First-principles data

* orthorhombic Y₂Cu₂In in #71: PET-OMat-S (machine-learned potential) energy of formation -0.4 eV per atom